DFT results

With ωB97X-D3(BJ), we obtain for the product complex of the vapor-phase ligand redistribution BBr₃ + AlH(CH₃)₂ → BHBr₂ + Al(CH₃)₂Br (S = 0) an entropy at 298 K and 1 bar relative to the separated reactants of -169.0 J/(mol K), a Br-Al distance (additional bond between the two reactants) of 2.46 Å, a Br-Al Mayer bond order (additional bond between the two reactants) of 0.59 and a total Hirshfeld charge on the first reactant's atoms of -0.04 e.
Calculations on the reactant complex of the gas-phase abstraction Ru(cymene)(tmm) + CH3 → Ru(cyclo[C(C(CH3)2)CHCHC(CH3)CHCH])(tmm) + CH4 (doublet; cymene: p-cymene, tmm: trimethylenemethane) with ωB97X-D3(BJ) yield an entropy at 298 K and 1 bar relative to the separated reactants of -98.8 J/(mol K), a total Hirshfeld charge on the first reactant's atoms of -0.02 e and a net spin population on the first reactant's atoms of 0.04.
With ωB97X-D3(BJ), we obtain for the product complex of the gas-phase ligand exchange Ti(CH3)2Cp2 + AlH3 → TiH(CH3)Cp2 + AlH2(CH3) (singlet) an entropy at 298 K and 1 bar relative to the separated reactants of -133.9 J/(mol K), a Ti-Al distance (additional bond between the two reactants) of 3.31 Å, a Ti-Al Mayer bond order (additional bond between the two reactants) of 0.22 and a total Hirshfeld charge on the first reactant's atoms of 0.19 e.
With ωB97X-D3(BJ), we obtain for the pre-reaction adduct for gas-phase formation of Hf(OH)Cl₃ and SiCl(OSiH₃)₃ from HfCl₄ and Si(OH)(OSiH₃)₃ (singlet; second reactant: a molecular model of a lone silanol; surface modeled: silica) an entropy at 298 K and 1 bar relative to the separated reactants of -219.7 J/(mol K), a Hf-O distance (additional bond between the two reactants) of 2.34 Å, a Hf-O Mayer bond order (additional bond between the two reactants) of 0.27 and a total Hirshfeld charge on the first reactant's atoms of -0.25 e.
Calculations on the product complex of the gas-phase reaction Hf(N(CH3)2)3Cp + SiH3OH → Hf(N(CH3)2)2(OSiH3)Cp + HN(CH3)2 (singlet; second reactant: a molecular model of a lone silanol, in its smallest model; surface modeled: silica) with ωB97X-D3(BJ) yield an entropy at 298 K and 1 bar relative to the separated reactants of -195.6 J/(mol K) and a total Hirshfeld charge on the first reactant's atoms of 0.23 e.
With ωB97X-D3(BJ), we obtain for the reactant complex of the gas-phase protolysis MoO2Br2 + (CH3)3CNH2 → MoO2((CH3)3CNH)Br + HBr (singlet) an entropy at 298 K and 1 bar relative to the separated reactants of -180.3 J/(mol K) and a total Hirshfeld charge on the first reactant's atoms of -0.27 e.
Calculations on the encounter complex for gas-phase conversion of ReCl₅ and Si₂H₆ into ReHCl₄ and SiH₃SiH₂Cl by ligand exchange (S = 1) with ωB97X-D3(BJ) (ωB97X-V for some structures) yield an entropy at 298 K and 1 bar relative to the separated reactants of -141.2 J/(mol K).
Calculations on the reactant complex of the gas-phase oxidative addition Ir(MeCp) + CH3CH2I → Ir(C2H5)(MeCp)I (S = 1) with ωB97X-D3(BJ) yield an entropy at 298 K and 1 bar relative to the separated reactants of -163.1 J/(mol K), a total Hirshfeld charge on the first reactant's atoms of -0.20 e and a net spin population on the first reactant's atoms of 1.83.
Calculations on the reactant complex (RC) for the ligand-exchange reaction TiBr₄ + SiH₃N(CH₃)₂ → Ti(N(CH₃)₂)Br₃ + SiH₃Br in the gas phase (S = 0) with ωB97X-D3(BJ) yield an entropy at 298 K and 1 bar relative to the separated reactants of -183.3 J/(mol K) and a total Hirshfeld charge on the first reactant's atoms of -0.13 e.
With ωB97X-D3(BJ), we obtain for the reactant complex of the gas-phase reaction MoH2Cp2 + B(OH)(OSiH3)2 → MoH(OB(OSiH3)2)Cp2 + H2 (singlet; second reactant: a molecular model of boron's hydroxyl; surface modeled: silica) an entropy at 298 K and 1 bar relative to the separated reactants of -162.9 J/(mol K) and a total Hirshfeld charge on the first reactant's atoms of 0.09 e.
Calculations on the MoOCl₄···Si(OH)(OSiH₃)₃ pre-reactive complex leading to Mo(OSi(OSiH₃)₃)(OH)Cl₄ in the gas phase (singlet; second reactant: a molecular model of a lone silanol; surface modeled: silica) with ωB97X-D3(BJ) yield an entropy at 298 K and 1 bar relative to the separated reactants of -202.2 J/(mol K) and a total Hirshfeld charge on the first reactant's atoms of 0.00 e.
Calculations on the reactant complex of the gas-phase abstraction Ru(EtCp)2 + OH → Ru(cyclo[C(CH2CH2)CHCHCHCH])(EtCp) + H2O (total electron spin 1/2) with ωB97X-D3(BJ) yield an entropy at 298 K and 1 bar relative to the separated reactants of -130.3 J/(mol K), a Ru-O distance (additional bond between the two reactants) of 2.51 Å, a Ru-O Mayer bond order (additional bond between the two reactants) of 0.47, a total Hirshfeld charge on the first reactant's atoms of 0.29 e and a net spin population on the first reactant's atoms of 0.54.
Calculations on the prereaction complex for gas-phase formation of RhH(OH)Cl(CO) from RhCl(CO) and H₂O by oxidative addition (OA) (S = 1) with ωB97X-D3(BJ) yield an entropy at 298 K and 1 bar relative to the separated reactants of -111.4 J/(mol K), a total Hirshfeld charge on the first reactant's atoms of -0.09 e and a net spin population on the first reactant's atoms of 1.93.
With ωB97X-D3(BJ), we obtain for the product complex of the gas-phase silylation Nb(N(CH3)2)5 + SiH4 → Nb(N(CH3)2)4(SiH3) + HN(CH3)2 (S = 0) an entropy at 298 K and 1 bar relative to the separated reactants of -156.4 J/(mol K) and a total Hirshfeld charge on the first reactant's atoms of 0.15 e.
Calculations on the reactant complex (RC) of the protolysis WOCl₄(g) + HCOOH(g) → WO(HCOO)Cl₃(g) + HCl(g) (S = 0) with ωB97X-D3(BJ) yield an entropy at 298 K and 1 bar relative to the separated reactants of -155.9 J/(mol K) and a total Hirshfeld charge on the first reactant's atoms of -0.14 e.
With ωB97X-D3(BJ), we obtain for an oxidative-addition intermediate for Ru(CH₂CHCH₂)₂(g) + H₂(g) → RuH₂(CH₂CHCH₂)₂(g) (singlet, both breaking and forming bonds present) an entropy at 298 K and 1 bar relative to the separated reactants of -116.0 J/(mol K) and a total Hirshfeld charge on the first reactant's atoms of -0.01 e.
Calculations on the product complex of the gas-phase reaction Hf(CH3O)(MeCp)2(CH3) + Si(NH2)4 → Hf(NHSi(NH2)3)(MeCp)2(CH3) + CH3OH (singlet; second reactant: a molecular model of an amino group; surface modeled: silicon nitride) with ωB97X-D3(BJ) yield an entropy at 298 K and 1 bar relative to the separated reactants of -179.5 J/(mol K) and a total Hirshfeld charge on the first reactant's atoms of 0.10 e.
With ωB97X-D3(BJ), we obtain for the product complex of the gas-phase ligand exchange TiI4 + AlCl3 → TiClI3 + AlCl2I (singlet) an entropy at 298 K and 1 bar relative to the separated reactants of -158.4 J/(mol K), a Ti-Cl distance (additional bond between the two reactants) of 2.47 Å, a Ti-Cl Mayer bond order (additional bond between the two reactants) of 0.60 and a total Hirshfeld charge on the first reactant's atoms of -0.01 e.
With ωB97X-D3(BJ), we obtain for the reactant complex of the gas-phase protolysis Ru(C2H5)Cp(CO)2 + HCOOH → Ru(C2H5)(HCOO)(CO)2 + CpH (singlet) an entropy at 298 K and 1 bar relative to the separated reactants of -152.6 J/(mol K) and a total Hirshfeld charge on the first reactant's atoms of 0.05 e.
With ωB97X-D3(BJ), we obtain for the product complex of the gas-phase silylation Al(CH3CH(CH3)O)(CH3)2 + SiH4 → Al(SiH3)(CH3)2 + CH3CH(CH3)OH (S = 0) an entropy at 298 K and 1 bar relative to the separated reactants of -144.4 J/(mol K) and a total Hirshfeld charge on the first reactant's atoms of 0.03 e.
Calculations on the product complex of the gas-phase reaction Al(CH3CH(CH3)O)(CH3)2 + HOSiH2OSiH2OH → Al(OSiH2OSiH2OH)(CH3)2 + CH3CH(CH3)OH (singlet; path: proton relay through the neighboring OH; second reactant: a molecular model of a pair of neighbouring silanols; surface modeled: silica) with ωB97X-D3(BJ) yield an entropy at 298 K and 1 bar relative to the separated reactants of -222.6 J/(mol K) and a total Hirshfeld charge on the first reactant's atoms of 0.14 e.
With ωB97X-D3(BJ), we obtain for the reactant complex (RC) of the protolysis MoO₂Br₂(g) + HCOOH(g) → MoO₂(HCOO)Br(g) + HBr(g) (S = 0) an entropy at 298 K and 1 bar relative to the separated reactants of -165.7 J/(mol K) and a total Hirshfeld charge on the first reactant's atoms of -0.09 e.
Calculations on the precursor complex for the gas-phase SiH₄ + GeH₂ → GeH₃SiH₃ insertion (S = 0) with ωB97X-D3(BJ) yield an entropy at 298 K and 1 bar relative to the separated reactants of -114.8 J/(mol K) and a total Hirshfeld charge on the first reactant's atoms of 0.10 e.
Calculations on the product complex of the vapor-phase ligand redistribution MoI₄ + Al(CH₃)₃ → Mo(CH₃)I₃ + Al(CH₃)₂I (S = 1) with ωB97X-D3(BJ) yield an entropy at 298 K and 1 bar relative to the separated reactants of -161.5 J/(mol K), a I-Al distance (additional bond between the two reactants) of 2.67 Å, a I-Al Mayer bond order (additional bond between the two reactants) of 0.53, a total Hirshfeld charge on the first reactant's atoms of 0.06 e and a net spin population on the first reactant's atoms of 1.97.
With ωB97X-D3(BJ), we obtain for the product complex of the gas-phase reaction Hf(CH3)2Cp2 + SiH(OSiH3)3 → HfH(CH3)Cp2 + Si(CH3)(OSiH3)3 (singlet; second reactant: a molecular model of a hydride; surface modeled: silica) an entropy at 298 K and 1 bar relative to the separated reactants of -189.5 J/(mol K) and a total Hirshfeld charge on the first reactant's atoms of 0.18 e.
Calculations on the encounter complex for gas-phase conversion of MoO₂F₂ and BH₃ into MoH(O)₂F and BH₂F by ligand exchange (S = 0) with ωB97X-D3(BJ) yield an entropy at 298 K and 1 bar relative to the separated reactants of -143.5 J/(mol K), a Mo-B distance (additional bond between the two reactants) of 2.40 Å, a Mo-B Mayer bond order (additional bond between the two reactants) of 0.28, a O-B distance (additional bond between the two reactants) of 1.50 Å, a O-B Mayer bond order (additional bond between the two reactants) of 0.77 and a total Hirshfeld charge on the first reactant's atoms of 0.10 e.
Calculations on the post-reaction complex of the abstraction WBr₅ + CH₃ → WBr₄ + CH₃Br in the gas phase (S = 1) with ωB97X-D3(BJ) yield an entropy at 298 K and 1 bar relative to the separated reactants of -139.8 J/(mol K), a total Hirshfeld charge on the first reactant's atoms of -0.12 e and a net spin population on the first reactant's atoms of 1.99.
With ωB97X-D3(BJ), we obtain for the product complex of the gas-phase silylation Ni(CH2CHCH2)Cp + SiH4 → Ni(CH2CHCH2)(SiH3) + CpH (S = 0) an entropy at 298 K and 1 bar relative to the separated reactants of -145.4 J/(mol K), a C-Si distance (shorter additional bond between the two reactants) of 2.60 Å, a C-Si Mayer bond order (shorter additional bond between the two reactants) of 0.30, a C-Si distance (longer additional bond between the two reactants) of 2.78 Å, a C-Si Mayer bond order (longer additional bond between the two reactants) of 0.21 and a total Hirshfeld charge on the first reactant's atoms of 0.06 e.
Calculations on the reactant complex (RC) of the protolysis NbCl₅(g) + CH₃OH(g) → Nb(CH₃O)Cl₄(g) + HCl(g) (S = 0) with ωB97X-D3(BJ) yield an entropy at 298 K and 1 bar relative to the separated reactants of -144.5 J/(mol K) and a total Hirshfeld charge on the first reactant's atoms of -0.19 e.
Calculations on the prereactive complex in the gas-phase abstraction reaction of GaF₃ with CH₃ forming GaF₂ and CH₃F (total electron spin 1/2) with ωB97X-D3(BJ) yield an entropy at 298 K and 1 bar relative to the separated reactants of -119.0 J/(mol K), a Ga-C distance (additional bond between the two reactants) of 2.33 Å, a Ga-C Mayer bond order (additional bond between the two reactants) of 0.41, a total Hirshfeld charge on the first reactant's atoms of -0.24 e and a net spin population on the first reactant's atoms of 0.23.
With ωB97X-D3(BJ), we obtain for the reactant complex of the gas-phase abstraction Cu(acac)2 + OH → Cu(CH3C(O)CHC(CH2)O)(acac) + H2O (triplet; acac: acetylacetonate) an entropy at 298 K and 1 bar relative to the separated reactants of -127.9 J/(mol K), a Cu-O distance (additional bond between the two reactants) of 1.93 Å, a Cu-O Mayer bond order (additional bond between the two reactants) of 0.62, a C-O distance (additional bond between the two reactants) of 2.23 Å, a C-O Mayer bond order (additional bond between the two reactants) of 0.32 and a total Hirshfeld charge on the first reactant's atoms of 0.25 e.
With ωB97X-D3(BJ), we obtain for the product complex of the gas-phase reaction Ru(dmpd)2 + Si(NH2)4 → Ru(NHSi(NH2)3)(dmpd) + Hdmpd (singlet; second reactant: a molecular model of an amino group; surface modeled: silicon nitride; Hdmpd: 2,4-dimethyl-1,3-pentadiene, dmpd: 2,4-dimethylpentadienyl) an entropy at 298 K and 1 bar relative to the separated reactants of -171.8 J/(mol K) and a total Hirshfeld charge on the first reactant's atoms of 0.29 e.